Simulation summary

Q: What does PBEsol give for CsCl-type NiMn?
A: The density of states within about 0.2 eV of the Fermi level is 0.775 states/eV per atom, the mean Fermi velocity is 3.461 10⁵ m/s, the spin polarisation near the Fermi level is -63.57 % and the largest spin moment on one atom is 3.329 μB.

Q: What does GFN1-xTB (tight binding) give for zinc-blende indium arsenide (space group F-43m, No. 216) (uniaxially strained by +1.5% along [111])?
A: The lowest optical phonon at the zone centre (negative if imaginary) is 225.1 cm⁻¹.